DFT results

## Sn2In3Mg3 [Pmmm]
r2SCAN results
heat of formation: -0.1 eV per atom